[r2SCAN+U] monoclinic CoLa2O6Pt (space group P21/c, #14): electron effective mass for density of states calculations = 4.3 mₑ, effective density of states in the conduction band at room temperature = 2.3e+20 cm⁻³, energy separation to the next conduction band of the same spin = 0.00 eV, mh = 2.3 mₑ, mdh* = 2.3 mₑ, valence-band effective DOS at room temperature = 8.8e+19 cm⁻³